DFT results

Formula	System	Method	Remark	Ge-H distance at the transition state (a bond that the reaction forms) [Å]	Ge-Si distance at the transition state (a bond that the reaction breaks) [Å]	Lower bound on the transition state's imaginary frequency [cm-1]
Si(111), with one H on each top Si atom	etch step (*Si)GeBr3 + H(g) → *Si• + GeHBr3(g) (H• breaking the last Ge-Si back bond, from the Ge side), 1.15 nm² cell	r2SCAN+rVV10	the saddle covers only a later part of the step	1.53	2.87	238